DFT results

Cu3As0.75Fe0.25S4 in I-42m, configurationally random alloy; r2SCAN; volume 18 Å³ per atom
Na4CoO4 in P-1, (110) surface plane, Na termination above O, from the bulk band edges; HSE06; ionization energy 5.0 eV